Computed values

| Formula | Symmetry | System | Method | Remark | Result |
|---|---|---|---|---|---|
| ZrNiCuAl | F-43m | Au substitutional on Cu (Au<sub>Cu</sub>), substitution level 1/8 | GGA-PBEsol | - | near-Fermi-level density of states (DOS, window half-width ≈ 0.4 eV) 0.476 states/eV per atom |
| WAl<sub>5</sub> | P6<sub>3</sub>22 | In substitutional on W (In<sub>W</sub>), substitution level 1/8 | HSE | - | near-Fermi-level density of states (DOS, window half-width ≈ 0.4 eV) 0.231 states/eV per atom |
| BaMgCu2 | R-3m | - | r²SCAN | - | a 4.540 angstrom; lattice constant c 16.70 angstrom; density 4.824 g cm⁻³; average nearest-neighbor distance 2.763 angstrom; minimum distance between any two atoms 2.643 angstrom |
| K2UBr6 | No. 225 | - | GGA-PBEsol | - | V/N 34.6 Å³/atom |
| LaMnSbO6 | P312 | (11-20) surface, 5.1 Å film | vdW-DF-cx | doubtful: it includes the strain energy of another functional's geometry | surface energy σ 1.29 J/m² |
| wolframite-type gallium tantalate(001) surface | - | 5.0-Å-thick slab | SCAN+rVV10 | - | ionisation energy 7.37 eV |
| KCuC<sub>2</sub> | P4<sub>2</sub>/mmc | neutral K interstitial (K<sub>i</sub>), supercell of 32 atoms | HSE | - | calculated largest energy gap near the Fermi level 2.764 eV; calculated HOMO-LUMO gap 0.000 eV |
| copper titanate (CuTiO<sub>3</sub>) | P-1 | neutral Ti-on-Cu antisite defect (Ti<sub>Cu</sub>), supercell of 30 atoms | HSE12s | doubtful | calculated largest energy gap near the Fermi level 1.373 eV |
| TaNb<sub>2</sub>W<sub>4</sub>Mo | Pmmm | - | DFT-LDA | - | near-Fermi-level density of states (DOS, window half-width ≈ 0.4 eV) 0.534 states/eV per atom |
| dinickel silicide (Ni<sub>2</sub>Si) | Fm-3m | (111)-oriented surface, 15.2-Å-thick slab | DFT-LDA | - | near-Fermi-level density of states (DOS, window half-width ≈ 0.2 eV) 0.609 states/eV per atom |
| Hg<sub>2</sub>Zn<sub>2</sub>SeTe<sub>3</sub>(11-20) surface | P3m1 | 8.7-Å-thick slab | WC | - | E<sub>vac</sub> − E<sub>CBM</sub> 4.13 eV |
| SrCu | C2/m | - | GGA-PBEsol | - | a 7.366 angstrom; unit cell dimension b 4.249 angstrom; lattice constant c 7.973 angstrom; density 4.225 g cm⁻³; average nearest-neighbor distance 2.794 angstrom; Cu–neighbour distance averaged over the 3 closest atoms 2.454 angstrom |